Simulation summary

near-interfacial V_O defect containing 2 added F atoms, a-SiO2 on a-InGaZnO4, d_int = 0.7 Å (in a-InGaZnO4, from interface #2); HSE06 hybrid DFT (remark: one site in one model; a lower structure may be missing; its depth differs with its charge; not checked against measurements); binding energy (positive if bound) relative to 2 separate atoms of interstitial F 3.8 Å into the amorphous SiO2 (Fermi level at the VBM of amorphous InGaZnO4) 3.68 eV